Simulation summary

| Formula | Space group | Case | Theory | Remark | Result |
|---|---|---|---|---|---|
| WMo3Se6Te2 | Cm | As incorporated on the Se sublattice (As_Se) (site 1 of 3), 1 of 12 replaced | rVV10 | - | substitution energy 1.25 eV |
| KScSeTe | R3m | neutral Se vacancy (V_Se), supercell of 28 atoms | DFT (PBEsol) | doubtful: the moment doesn't fit the electron count, so bands are partly filled on this k-mesh | net spin moment of the cell 1.13 μB; largest spin moment on one atom 0.097 μB |